C4GeSi3 (space group Cm), Cm ordering, 38% unlike pairs | r²SCAN+SOC (remark: doubtful: it includes the strain energy of another functional's geometry) | enthalpy of formation -0.2 eV per atom
1T-TaS2 (space group P-3m1) | DFT (LDA) (remark: doubtful: it includes the strain energy of another functional's geometry) | energy relative to the P-6m2 phase 23.15 meV/atom
BiHfMg (space group P4/nmm) | SG4 | lowest zone-center optical phonon frequency (negative if imaginary) 64.99 cm^-1
Fe2PdAlC (space group P4/mmm) | DFT-r2SCAN (remark: doubtful) | elastic constant C44 52.37 GPa | orbital moment m_orb of the most strongly magnetic element 0.036 Bohr magnetons | Voigt-Reuss-Hill Poisson ratio ν_VRH 0.329 | polycrystalline longitudinal elastic wave velocity vl 6.023 km/s | aggregate shear-wave velocity VS 3.038 km/s | Debye temperature ΘD from the average sound velocity 442.9 K
Li5PTe (space group P4/mmm) | MS2 | hole eff. mass (directional harmonic avg.) 0.524 mₑ
AsB2P3Sb2 (space group P3m1) | DFT-r2SCAN | ρ_calc 4.840 g/cm^3 | mean nearest-neighbor separation 2.190 Å | cell length a 3.174 Å | unit-cell edge length c 17.03 Å | average Sb-site bond length (4 nearest neighbors) 3.029 Å
Ni3InSnS2 (space group R-3m), +0.75% biaxial strain in the (0001) plane | HISS | density of states within about 0.2 eV of the Fermi energy 0.275 states/eV per atom | E_strained − E_unstrained 0.832 meV/atom | mean in-plane stress σ∥ (positive = tensile) 1.137 GPa
monoclinic CBr4 (space group C2/c), at 2 GPa | HSE06+D3(BJ) | computed bandgap 3.9 eV
Ga2Ta3Zr (space group Fmm2) | DFT-r2SCAN | cell length a 5.167 Å | length of lattice vector b 9.077 Å | unit-cell edge length c 8.959 Å | ρ_calc 12.23 g/cm^3 | mean nearest-neighbor separation 2.680 Å
AlB2-type NbB2 (space group P6/mmm), +4.5% shear strain between [1-100] and [11-20] | PBEsol+DMFT | max. long-lived d moment (PM state) 0.053 Bohr magnetons | largest unscreened (instantaneous) d-shell local moment 1.678 Bohr magnetons | QP mass enhancement 1.062
CaIr2Sn7 (space group I4/mmm) | PET-OMat-S (machine-learned potential) | polycrystalline shear modulus in the Voigt-Reuss-Hill approximation 24.45 GPa | Hill-averaged Young's modulus 66.51 GPa | elastic constant C11 109.8 GPa | elastic constant C12 67.81 GPa | elastic constant C13 58.67 GPa | elastic constant C33 124.7 GPa
Se5Sn2TeZr (space group P3m1) | DFT (LDA) | density of states within about 0.2 eV of the Fermi energy 0.173 states/eV per atom
S2Sc6Zn (space group P-62m) | DFT-PBEsol | density of states within about 0.2 eV of the Fermi energy 1.411 states/eV per atom
cubic zinc peroxide, +3% axial strain along [111] at fixed cross-section | RS-DDH | computed minimum direct band gap 5.105 eV
Nb2SeTe5Zr (space group P3m1), +1.2% (0001) biaxial strain | HSE06+D3(BJ) | computed bandgap 0.0 eV
C7H5NS5 (space group P-1), -1.5% [100] uniaxial strain | r²SCAN+D3(BJ) | computed minimum direct band gap 1.372 eV